Calculated properties

Calculations on CH3NCCH2* dissociation into CH3N* and CH2C* on the Al/Sc-terminated Al3Sc(111) surface with rev-vdW-DF2 yield a C-N distance in the transition state (breaking bond) of 1.76 Å, a magnitude of the transition state's imaginary frequency (rigid slab) of 410 cm-1, a net Bader charge on the adsorbate in the transition state of -2.42 e and a zero-point correction to the forward barrier of -0.12 eV.